Simulation summary

* Mg₄Mn₂As₂Te₃ (#119): r²SCAN volume 28.1 Å^3/atom